cubic RhPdNiAl (space group F-43m), (110) face, thickness t = 4.2 Å | r²SCAN | net magnetization 0.37 μ_B/atom
FePt2, (10-10) film, about 15 Å thick | HSE | net magnetization 1.43 μ_B/atom
tetragonal CrTaC2 (space group P4/mmm), (110) face, thickness t = 6.5 Å | HSE (remark: doubtful) | net magnetization 0.63 μ_B/atom
Ni6Zn2N, (111)-oriented film, roughly 12 angstroms thick, using the ordered phase's crystallographic axes, outermost nickel atoms replaced by cobalt | r²SCAN | net magnetization 0.39 μ_B/atom
cubic MnCu2In (space group Fm-3m), (110) face, thickness t = 4.3 Å | HSE | net magnetization 1.19 μ_B/atom
monoclinic CoMnVS4 (space group Cm) | GGA-PBEsol | net magnetization 0.16 μ_B/atom
hexagonal EuHgPb (space group P63mc), (10-10) face, thickness t = 12.9 Å | HSEsol | net magnetization 2.40 μ_B/atom
tetragonal CoPtCu (space group I4mm) | GGA-PBEsol | net magnetization 0.70 μ_B/atom
tetragonal RuCo2Cu (space group I-4m2), (100) face, thickness t = 7.0 Å | GGA-PBEsol | net magnetization 1.08 μ_B/atom
tetragonal RuNbO4 (space group I41md), (110) face, thickness t = 4.8 Å | HSE | net magnetization 0.17 μ_B/atom
orthorhombic LiCe2O3H (space group Immm), (100) face, thickness t = 8.6 Å | GGA-PBEsol | net magnetization 0.25 μ_B/atom
hexagonal Gd2O2S (space group P-3m1), (10-11) surface, 5.9 Å film | r²SCAN | net magnetization 2.80 μ_B/atom
trigonal MgCrF6 (space group P312), (11-20) face, thickness t = 9.6 Å | HSE | net magnetization 0.25 μ_B/atom
tetragonal Nb5Fe (space group P4/mmm) | MS0 (remark: doubtful) | net magnetization 0.07 μ_B/atom
orthorhombic VSe2 (vanadium diselenide) (space group Cmce), 2D sheet, thickness of 4 layers | HSE06+D3(BJ) | net magnetization 0.33 μ_B/atom
PuCl3 (space group P63/m), (0001) surface, 4.2 Å film | r²SCAN | net magnetization 1.25 μ_B/atom